DFT results

rev-vdW-DF2 on r2SCAN+rVV10 geometries gives one Pd atom on free-standing graphene with a four-atom hole (one C and its three neighbours) (remark: the same calculation in r2SCAN+rVV10 missed its lab check) a binding strength at the deepest site, measured from the isolated atom (positive if bound) of 3.30 eV and an energy at the most stable site relative to an adatom on the pristine sheet of -1.99 eV. RPBE gives fcc Rh Σ9 (221)[1-10] symmetrical tilt grain boundary with Co impurity (1 solute atom per 0.87 nm²) (remark: only its sign in r2SCAN was checked against measurements) an effect of solute on work of separation, per solute atom, Rice-Wang (positive = cohesion-enhancing, negative = embrittling), ground-state solute site on either fracture surface of -0.02 eV. hybrid DFT (HSE06) predicts that L12 LaPd3 [Pm-3m] (at the r2SCAN equilibrium geometry) has a specific Sharvin conductance, (001) plane of 0.353 ×10¹⁵ S/m², a specific Sharvin conductance, (110) plane of 0.394 ×10¹⁵ S/m² and a specific Sharvin conductance, (111) plane of 0.420 ×10¹⁵ S/m². DD-RSH-CAM + a hydrogenic model with r2SCAN's band mass gives a Li interstitial defect (Li_{i}) in zinc-blende GeSi [F-43m] (remark: a lower state may be missing; this method missed its lab check) a transition level ε(+1/0) measured from the VBM of 0.99 eV and a transition level ε(+1/0) measured down from the CBM of 0.02 eV.